Calculations on an O atom (neighbours Ga at 1.87 Å (which has 5 O), Zn at 2.03 Å (4 O), In at 2.13 Å (5 O); 3.3 Å from the defect) at an O vacancy (charge +1; the missing O was bonded to 3 In and 1 Zn; nearest metals In at 2.1 Å, In at 2.3 Å, In at 2.4 Å, Zn at 2.4 Å and Zn at 3.0 Å) in amorphous InGaZnO4 with HSE06 on r2SCAN geometries (remark: a learned potential made the glass; it may ionize in a larger cell; this form is never the stable one in HSE06) yield a net s spin on the atom (in its PAW sphere) of 0.005 electrons and a net p spin on the atom (in its PAW sphere) of 0.057 electrons.
Calculations on a (40-43)-oriented ruthenium metal surface in #194 (unreconstructed, terrace ending in a close pair of planes, vicinal to (10-11), second lowest-energy edge termination in PBEsol, whose least coordinated atom is Ru with 6 neighbours) with RPBE on rescaled PBEsol geometries (remark: not checked against measurements) yield a work function of 4.53 eV. In the lab, Ru (hcp, P63/mmc) shows a work function of 4.52 eV (photoelectric).
Calculations on fluorine substituting for oxygen in amorphous indium gallium zinc oxide (In:Ga:Zn = 1:3:6) (at an O site originally bonded to Ga at 1.82 Å, Zn at 1.87 Å, Zn at 1.94 Å) with HISS (remark: a learned potential made the glass; not checked against measurements; one site in one model) yield a transition level below conduction band (+1/-1) of -0.39 eV.
Calculations on a neutral Sn atom on Si's site in H-saturated Si(001)-(2×1) surface (2.36 nm² cell) with HSE06-D3(BJ)//r2SCAN+rVV10 (remark: its k-points omit Γ, so the gap may be too wide) yield a calculated gap of the thin slab with its surface states (with Sn in the top atomic layer) of 1.78 eV, a highest occupied level of the slab (with Sn in the top atomic layer, relative to vacuum) of -5.23 eV, a lowest unoccupied level of the slab (with Sn in the top atomic layer, relative to vacuum) of -3.46 eV, a calculated gap of the thin slab with its surface states (with Sn in the second atomic layer) of 1.78 eV, a highest occupied level of the slab (with Sn in the second atomic layer, relative to vacuum) of -5.23 eV and a lowest unoccupied level of the slab (with Sn in the second atomic layer, relative to vacuum) of -3.45 eV.
With HSE06 ΔSCF on r2SCAN+rVV10 geometries, we obtain for a surface Al atom (bonded to 3 N, and to Cl of the adsorbate; level with the adsorbate-free surface's top heavy atom; Al-N 1.85 to 1.91 Å, Al-adsorbate Cl 2.34 Å; one of 2 alike) beside reacted AlCl3 (split into AlCl2 (on Al and N) and Cl (on Al)) on bare AlN(10-10) (coverage 1.08 per nm²) (remark: its lab check passed, but had no case like this; its calibration, in a metal, may not carry over; other products may be lower) a core-level Al 2p3/2 binding energy (from the vacuum level of the adsorbate-free surface, calibrated to one measured line) of 78.68 eV.
Calculations on vacancy-compensated Mg-doped HfO2 in the antipolar Pbca structure, 3.12% Mg on cation sites, 1.56% V_O on O sites (clamped to the polar phase's (111) plane at +3% biaxial strain, in its own lowest orientation, one quasi-random Hf31MgO63 cell) with HSE06 on r2SCAN+rVV10 geometries (remark: not checked against measurements) yield an energy relative to the polar Pca21 film of 7.4 meV per formula unit.
Calculations on a single gas-phase pair of neutral Na and S atoms (lowest electronic state found) with scalar-relativistic r2SCAN yield an energy of the next electron configuration found above the lowest (0.4 Å apart) of 0.52 eV, an energy of the next electron configuration found above the lowest (0.45 Å apart) of 0.43 eV, an energy of the next electron configuration found above the lowest (1.8 Å apart) of 0.47 eV, an energy of the next electron configuration found above the lowest (2 Å apart) of 0.05 eV and an energy of the next electron configuration found above the lowest (2.2 Å apart) of 0.34 eV.
With r2SCAN on r2SCAN+rVV10 geometries, we obtain for a C atom (bonded to 2 H and 2 C; one of 2 alike) of intact adsorbed BuOH on am-Al2O3 with a surface OH concentration of 7.2 per nm² (coverage 0.90 per nm²) (remark: one small patch, and a learned potential made the glass; the surface is metastable, as it has a lower form) a Bader charge of C (ground state) of 0.08 e, a Bader charge of C (with the core hole, counting its charge) of -1.05 e, an adsorbate's gain of Bader electrons with the core hole (which overstates the charge transfer) of 0.07 and a range of the initial-state C 1s shifts over the like atoms (highest less lowest) of 0.17 eV.